Calculated properties

crystal & space group & method & remark & mixing enthalpy with respect to Fm3̄m CdS and Fm3̄m CdSe [meV/atom] \\
\hline
ordered CdSe₀.₂₅S₀.₇₅ & Pm3̄m & revPBE & doubtful: it includes the strain energy of another functional's geometry & 11.62 \\